First-principles data

VSiO2 (R-3m) by PBEsol+DMFT => computed bandgap 0.00 eV
Cs2K2Mg4Sb3As (I4mm) by HISS => computed bandgap 1.86 eV
ZrMo2Se4Te2 (Cm), +1.5% (010) biaxial strain by LDA => computed bandgap 0.00 eV
AgCr4MnSe8 (F-43m), -1.6% biaxial strain in the (001) plane by r²SCAN => computed bandgap 0.00 eV
BaSrPb (P4/nmm), on the lattice of BaCaPb by N12 => computed bandgap 0.00 eV
AgScSeS (R3m) by v2-sregTM => computed bandgap 1.30 eV
PdAl3Bi3 (I4mm), lattice fixed to that of PdIn3Bi3 by OFR2 => computed bandgap 0.00 eV
A15 Nb3Al, -1% uniaxial deformation along [001] by HISS => computed bandgap 0.00 eV [observed: unstrained Nb3Al (Pm-3n): band gap 0 eV (a metal, no gap)]
ScFeC2 (Amm2), +1.6% equibiaxial strain in (001), other strain components zero by LDA => computed bandgap 0.00 eV
URuGa5 (P4/mmm), under +2.4% shear between [110] and [001] by HSE06 (remark: not the ground state) => computed bandgap 0.00 eV
Cd2Mg6S5Te3 (P3m1) by r²SCAN => computed bandgap 0.98 eV
HfZrCo2Pd2Zn2 (P-4m2) by HISS => computed bandgap 0.00 eV
AgAu3Ga4O8 (R-3m) by Hartree-Fock+SOC => computed bandgap 8.61 eV
sellaite (MgF2), -3% (001) biaxial strain by LDA => computed bandgap 7.07 eV [observed: unstrained MgF2 (P42/mnm): optical gap 11.8 eV (single crystal, approximate one-photon absorption edge)]
Ga7P2Bi2Sb3 (R3m) by N12 => computed bandgap 0.00 eV
Ti2N2S (Cmc21), +2% strain along the [001] axis, no transverse cell relaxation by evGW0@PBEsol (remark: doubtful: the step to a band edge, which was taken from another method's bands, may not hold here) => computed bandgap 3.03 eV
Ba2Bi2O5 (P21/c), +1.5% uniaxial deformation along [010] by MN15-L => computed bandgap 2.23 eV
TiCu2Zn (P4/mmm) by HSE12s => computed bandgap 0.00 eV
NaAlGeSe4 (I-4) by r²SCAN => computed bandgap 2.35 eV
NbV3O10 (P1) by r²SCAN => computed bandgap 1.80 eV
RhPb2 (Fm-3m) by rSCAN => computed bandgap 0.00 eV [observed: RhPb2 (C16, I4/mcm): band gap 0 eV (a metal, no gap)]
AlB5N6 (P3m1), external pressure of 6 GPa by LDA => computed bandgap 3.00 eV
TaIr (P4/nmm) by PBEsol => computed bandgap 0.00 eV
Co2AlSi (Fm-3m), spins antiparallel between neighbouring (111) planes by PBEsol => computed bandgap 0.00 eV